Computed values

Q: What does r2SCAN+rVV10 give for polar orthorhombic ZrO2 (space group 29) with cation-site Be at 3.12% and compensating O vacancies on 1.56% of the O sublattice ((111) film, biaxial strain ε = -2%, one quasi-random cation arrangement in a Zr31BeO63 cell)?
A: The Bader charge of Be (average) is 1.76 e, the Bader charge of Zr (average) is 2.68 e and the Bader charge of O (average) is -1.35 e.